DFT results

bare Ru(0001) slab, reaction HfCp(NMe2)3 → C11H22HfN3* + H* (by C-H scission; HfCp(NMe2)3 = (cyclopentadienyl)tris(dimethylamido)hafnium) at a full inhibitor layer of isopropanol (bound by iPrOH → C3H7O* + ½ H2; 3.8 per nm²), less one molecule per cell,, surface cell area 1.57 nm² by optB88-vdW//r2SCAN+rVV10 (remark: not checked against measurements; the inhibitors move aside, over an unknown barrier) -> reaction energy with the products still adsorbed, referenced to the separated reactants -1.36 eV
bare Mo(110), reaction C5H13O2Si* + H2O → C5H14O3Si + H* at a full inhibitor layer of trimethoxy(propyl)silane (bound by Si(nPr)(OMe)3 → SiC5H13O2* + CH2O* + ½ H2; 2.0 per nm²), 1.54 nm² cell by optB88-vdW//r2SCAN+rVV10 (remark: r2SCAN+rVV10 missed its lab check on layers' densities and losses) -> reaction energy with the products still adsorbed, referenced to the separated reactants -0.14 eV, ΔEr for non-interacting reactants going to non-interacting products 0.64 eV, reaction energy including product desorption, relative to the separated reactants, with the surface annealed 0.24 eV, energy cost of desorbing the volatile by-product 0.79 eV